DFT results

crystal & space group & method & remark & result \\
\hline
orthorhombic In$_{5}$N$_{2}$Sb$_{3}$ & Imm2, No. 44 & r2SCAN meta-GGA & - & longest distance from In to its first shell of neighbours 3.418 Å \\
trigonal SrMnWO$_{6}$ & P312, No. 149 & BEEF-vdW & - & hole mass (harmonic mean over directions) 1.957 m_e; largest spin moment on one atom 2.781 μB \\
orthorhombic Cs$_{2}$MgSi & Cmcm, No. 63 & DFT-LDA & doubtful: the gap is so narrow that the bands may be inverted & hole mass (harmonic mean over directions) 0.461 m_e \\
triclinic PN$_{2}$Cl$_{5}$ & P1, No. 1 & r²SCAN+D4 & doubtful & mean electron mass 3.17 electron masses \\